First-principles data

MoTe2 (space group P-6m2, No. 187), I substituting for Te, 2h site at (1/3, 2/3, 0.08), under growth conditions most favorable to the defect by r²SCAN+rVV10 with HSE06 band edges => formation energy with Fermi level at valence band top (charge +1) 0.91 eV, formation energy with Fermi level at valence band top (charge 0) 1.95 eV, formation energy with Fermi level at valence band top (charge -1) 3.19 eV
SrLaInO4 (space group Pca21, No. 29), Mg substituting for In by r²SCAN with HSE06 band edges (remark: further charges may be stable) => zero phonon line (electron capture at charge 0) 3.35 eV, relaxation energy (electron capture at charge 0) 1.20 eV, mean phonon energy (electron capture at charge 0) 47 meV, lower bound on the Huang Rhys factor (electron capture at charge 0) 25.3, classical barrier to nonradiative capture (electron capture at charge 0) 0.97 eV, emission peak if radiative (electron capture at charge 0) 2.16 eV
NiPS3 (11-2) surface (space group C2/m, No. 12), S termination above S, Ni, P and S by r²SCAN+rVV10 => filled surface states above valence top 0.13 eV, empty surface states below conduction bottom 0.47 eV, tensile surface stress averaged over directions -0.1 N/m
InCrO3 (space group Pnma), neutral In vacancy, In-rich by r²SCAN+U => formation energy 5.9 eV
2H-WSe2, Ta substituting for W, at the defect's most favorable μ limit by r²SCAN+rVV10 with HSE06 band edges => formation energy with Fermi level in mid gap -0.41 eV
Co3Ru (space group P-6m2, No. 187), single copper impurity atom by r2SCAN meta-GGA (remark: it replaces Ru) => heat of solution at saturation -0.12 eV, change of volume -2.3 Å³ per solute atom
CaGe4O9 (space group C2, No. 5), Ge-on-Ca antisite, at the defect's most favorable μ limit by r²SCAN with HSE06 band edges => formation energy with Fermi level in mid gap 1.41 eV
ThPtIn (space group P-62m), (0001) surface, ending in Th3Pt over Pt2In3 and, on the other side, ending in Pt2In3 over Th3Pt by r2SCAN meta-GGA => mean surface energy 1.59 J/m², mean tensile surface stress averaged over directions 1.7 N/m